RhAl2 (P4/mmm, No. 123) by GGA-PBEsol → density of states within about 0.2 eV of the Fermi energy 0.419 states/eV per atom, Fermi velocity averaged over the Fermi surface 7.278 10⁵ m/s